Calculated properties

Pb4Zr3O10 in #139 by HSE06 → formation energy -2.27 eV per atom
Ag2LiAsTeSe3 in #1 by PET-OMAD-S (machine-learned potential) → bulk modulus 26 GPa
Nb5Cu in #65 by PBEsol (remark: without LO-TO splitting) → highest zone-center phonon frequency 242 cm⁻¹
SrIn2SnO6 in #146 by SevenNet-l3i5 (machine-learned potential) → shear modulus (Hill average) 49.08 GPa, Young's modulus (Hill average) 130.4 GPa, elastic constant C11 216.0 GPa, elastic constant C12 114.7 GPa, elastic constant C13 79.98 GPa, elastic constant C33 174.6 GPa
MgTeSe4 in #13 by r2SCAN → density of states within about 0.4 eV of the Fermi level 0.413 states/eV per atom
Zr3PdPt2Zn3In3 in Imm2, at 10 GPa by r2SCAN → lowest optical phonon at the zone centre (negative if imaginary) 37.92 cm⁻¹
Ag2TeS in Cmc21 by mBEEF → formation energy -0.07 eV per atom
Ag2CdSnTe4 in #121 by HSE06 → calculated smallest direct gap 0.614 eV, hole mass (harmonic mean over directions) 0.173 m_e